Simulation summary

- Ba3LaRu2Ta2O12 [Pn-3m], neutral O vacancy: r2SCAN meta-GGA change in total cell magnetization due to one vacancy 0.00 Bohr magnetons
- Li24Hf12AsN23 [P31m], neutral vacancy on the nitrogen sublattice: r2SCAN meta-GGA change in total cell magnetization due to one vacancy 0.00 Bohr magnetons
- Lu7ScHf6N14 [R-3], neutral vacancy on the nitrogen sublattice: r2SCAN meta-GGA change in total cell magnetization due to one vacancy 0.00 Bohr magnetons
- Y2Ir6Si [Fm-3m], neutral Y vacancy: r2SCAN meta-GGA change in total cell magnetization due to one vacancy 0.00 Bohr magnetons
- alpha-NaAlO2 [R-3m], neutral O vacancy: r2SCAN meta-GGA change in total cell magnetization due to one vacancy 0.00 Bohr magnetons
- NiRh3O8 [Pmmm], neutral vacancy on the oxygen sublattice: r2SCAN meta-GGA change in total cell magnetization due to one vacancy 2.21 Bohr magnetons
- KNa2CuAgAuAs2 [P-1], neutral vacancy on the silver sublattice: r2SCAN meta-GGA change in total cell magnetization due to one vacancy 0.38 Bohr magnetons
- Ra2ZrTaO6 [P63/mmc], neutral vacancy on the oxygen sublattice: r2SCAN meta-GGA change in total cell magnetization due to one vacancy 0.00 Bohr magnetons
- BeZnSi2As4 [P-42c], neutral vacancy on the zinc sublattice: r2SCAN meta-GGA change in total cell magnetization due to one vacancy 0.81 Bohr magnetons
- Pd5Pb3 [C2/c], neutral vacancy on the palladium sublattice: r2SCAN meta-GGA change in total cell magnetization due to one vacancy 0.00 Bohr magnetons
- BaIrSi3 [I4mm], neutral Ba vacancy: r2SCAN meta-GGA change in total cell magnetization due to one vacancy 0.00 Bohr magnetons
- Ca4Ga2As2S3 [R-3m], neutral vacancy on the sulfur sublattice: r2SCAN meta-GGA change in total cell magnetization due to one vacancy 0.00 Bohr magnetons
- half-Heusler ScPtSb, neutral vacancy on the scandium sublattice: r2SCAN meta-GGA change in total cell magnetization due to one vacancy 0.00 Bohr magnetons
- YNb3O6 [Cm], neutral vacancy on the niobium sublattice: DFT (PBEsol) change in total cell magnetization due to one vacancy 1 Bohr magnetons
- Pb4Ir3WO14 [R-3m], neutral vacancy on the oxygen sublattice: r2SCAN meta-GGA change in total cell magnetization due to one vacancy -2.75 Bohr magnetons
- TlPr4Te3 [I4/mmm], neutral Te vacancy: r²SCAN+rVV10 (remark: 4f moments left out) change in total cell magnetization due to one vacancy 0.00 Bohr magnetons
- RhZr2Te6 [P-3m1], neutral vacancy on the zirconium sublattice: r2SCAN meta-GGA change in total cell magnetization due to one vacancy 0.00 Bohr magnetons
- VP2O6 [C2/c], neutral vacancy on the vanadium sublattice: r²SCAN+U change in total cell magnetization due to one vacancy 1.23 Bohr magnetons
- NiNb2O6 [Pbcn], neutral O vacancy: r²SCAN+U change in total cell magnetization due to one vacancy -2 Bohr magnetons
- TaSbO5 [Cc], neutral vacancy on the oxygen sublattice: r2SCAN meta-GGA change in total cell magnetization due to one vacancy 0.00 Bohr magnetons
- SrLa2W2ReN9 [P-1], neutral N vacancy: r2SCAN meta-GGA change in total cell magnetization due to one vacancy 1 Bohr magnetons
- Fe4C13O12S4 [P-1], neutral vacancy on the oxygen sublattice: r²SCAN+rVV10 change in total cell magnetization due to one vacancy 0.00 Bohr magnetons
- Sc5O3N3 [Cmcm], neutral vacancy on the nitrogen sublattice: r2SCAN meta-GGA change in total cell magnetization due to one vacancy 0.00 Bohr magnetons
- ScPt5 [Cmmm], neutral Sc vacancy: r2SCAN meta-GGA change in total cell magnetization due to one vacancy 0.00 Bohr magnetons
- Hf3ZrN4 [P63/mmc], neutral vacancy on the nitrogen sublattice: r2SCAN meta-GGA change in total cell magnetization due to one vacancy 0.00 Bohr magnetons
- TiSnBO3N [P3], neutral vacancy on the nitrogen sublattice: r2SCAN meta-GGA change in total cell magnetization due to one vacancy 1 Bohr magnetons
- NaY7Ag2Si6As4 [Cm], neutral Y vacancy: r2SCAN meta-GGA change in total cell magnetization due to one vacancy 0.00 Bohr magnetons
- Sb3AsTe6 [P21/m], neutral Te vacancy: r²SCAN+rVV10 change in total cell magnetization due to one vacancy 0.00 Bohr magnetons
- Ca3LaH9 [P-3m1], neutral vacancy on the lanthanum sublattice: r2SCAN meta-GGA change in total cell magnetization due to one vacancy 0.00 Bohr magnetons
- La2Pt4In3 [Cmce], neutral In vacancy: r2SCAN meta-GGA change in total cell magnetization due to one vacancy 0.00 Bohr magnetons
- SbTe2F6 [P-1], neutral vacancy on the tellurium sublattice: r²SCAN+rVV10 change in total cell magnetization due to one vacancy 0.00 Bohr magnetons
- CdAl2GeAs4 [I-4], neutral vacancy on the cadmium sublattice: r²SCAN+rVV10 change in total cell magnetization due to one vacancy 0.00 Bohr magnetons